At the r²SCAN+rVV10 level, BaSb2S4 (space group P21/c) shows a mean on site force constant (Ba) of 61 N/m, a mean on site force constant (Sb) of 139 N/m and a mean on site force constant (S) of 95 N/m.

According to r2SCAN meta-GGA, trigonal PdF₃ (palladium trifluoride) (space group P321) has a mean on site force constant (Pd) of 424 N/m and a mean on site force constant (F) of 102 N/m.

According to r2SCAN meta-GGA, Sr3Zn2P4 (space group C2/m) has a mean on site force constant (Sr) of 78 N/m, a mean on site force constant (Zn) of 80 N/m and a mean on site force constant (P) of 109 N/m.

According to r²SCAN+rVV10, orthorhombic CdTl₂Br₄ (space group Pbam) has a mean on site force constant (Tl) of 26 N/m, a mean on site force constant (Cd) of 68 N/m and a mean on site force constant (Br) of 45 N/m.

According to r2SCAN meta-GGA, Nb3B2 (space group P4/mbm) has a mean on site force constant (Nb) of 293 N/m and a mean on site force constant (B) of 178 N/m.

According to r2SCAN meta-GGA, orthorhombic Cu₂SiS₃ (space group Cmc2₁) has a mean on site force constant (Cu) of 67 N/m, a mean on site force constant (Si) of 266 N/m and a mean on site force constant (S) of 179 N/m.

According to r²SCAN+rVV10, triclinic Ag₂BaSiSe₃S (space group P1) has a mean on site force constant (Ag) of 50 N/m, a mean on site force constant (Ba) of 60 N/m, a mean on site force constant (Si) of 256 N/m, a mean on site force constant (Se) of 122 N/m and a mean on site force constant (S) of 130 N/m.

According to r²SCAN+U+rVV10, monoclinic NiB₂F₈ (space group C2/c) has a mean on site force constant (Ni) of 228 N/m, a mean on site force constant (B) of 589 N/m and a mean on site force constant (F) of 239 N/m.

At the r2SCAN meta-GGA level, Ba3MgIr2O9 (space group P-3m1) shows a mean on site force constant (Ba) of 111 N/m, a mean on site force constant (Mg) of 116 N/m, a mean on site force constant (Ir) of 611 N/m and a mean on site force constant (O) of 168 N/m.